First-principles data

With r²SCAN, we obtain for CeCd2 (P6/mmm) an enthalpy of formation of -0.4 eV/atom. With r2SCAN+rVV10, we obtain for monoclinic Y6Ge2AsTe3 (C2/m, #12) an imaginary part of the interband dielectric function at 3 eV of 8.4 and an imaginary part of the interband dielectric function at 5 eV of 10. With r²SCAN, we obtain for tetragonal La2AgAu4Zn3 (P-4m2, #115) a closest Au–Zn contact distance of 2.53 Å, a closest Ag–Au contact distance of 2.73 Å and a closest La–Au contact distance of 3.29 Å. With r²SCAN, we obtain for hexagonal Pd6In2As (P-62m, #189) a reflectance at 450 nm of 52 %, a reflectance at 550 nm of 62 %, a reflectance at 633 nm of 61 % and a reflectance at 650 nm of 60 %.